First-principles data

Calculations on C substituting for Si at the coincidence interface of B20 CoSi(001) with bcc Ta(110) (interfacial solute density of one atom per 1.15 nm², 6:15 surface cells in coincidence at 1°, tantalum layer strained by 2.7% and -3.2%) with DFT-r2SCAN (remark: not checked against measurements; an idealized interface, with no sites tried inside the Ta; r2SCAN probably overstates its magnetism; a lower structure may exist; a lower, rearranged form isn't counted; may not be fully relaxed; the host has moments that may be an artifact; the interface was relaxed in a higher electronic state; the conductor would break within itself first) yield a free-surface segregation energy from a substitutional site in bulk CoSi (negative if bound) (solute on the CoSi fracture surface) of -1.44 eV.